Computed values

Crystal, Case, Method, Remark, "log₁₀ of the reaction probability per gas-surface collision at 300 °C, without blocking by the layer"
reaction SiH3N(CH3)2* → SiH2N(CH3)2* + H* on Si-terminated C54-TiSi2(111) precovered with 3.9 (Cp) per nm², A = 1.82 nm², harmonic transition-state theory on rev-vdW-DF2, "this method missed its lab check on clean surfaces' barriers; the layer has a lower arrangement that the search missed; getting through the layer probably has a higher barrier; may be too fast, as any rise to the separated fragments isn't counted", -8.1
AlH(CH₃)₂* dissociation to Al(CH₃)₂* and H* on the Al/Sc-terminated Al₃Sc(111) surface at a preadsorbed Br coverage of 8.6 nm⁻², A = 1.16 nm², harmonic transition-state theory on RPBE//rev-vdW-DF2, the saddle has no imaginary mode on a rigid slab; any barrier to entering the layer is left out, -8.5